{"formula": "bare Ru(0001) vs. methylated amorphous SiO₂ standing in for SiOCH, σ(Si-CH₃) = 2.8 nm⁻², σ(OH) = 1.4 nm⁻²", "case": "initial uptake of bis(ethylcyclopentadienyl)ruthenium after the inhibitor 1,2-ethanedithiol (100 Pa; a layer with a one-molecule gap in each cell wherever it stays), precursor at 10 Pa", "xc": "transition-state theory on optB88-vdW//r2SCAN+rVV10 (no better than guessing on published processes)", "remark": "r2SCAN+rVV10 missed its lab check on sticking probabilities; first steps on ideal surfaces, not a film's selectivity; one patch of a glass that a learned potential made; the slab may have a lower form; this approach missed its lab check on selectivity; uptake on Ru(0001) may be too high; uptake on SiOCH may be too high", "log10 of the uptake rate on Ru(0001) over that on SiOCH (250 °C)": 14.7, "log10 of the uptake rate on Ru(0001) over that on SiOCH (350 °C)": 12.3}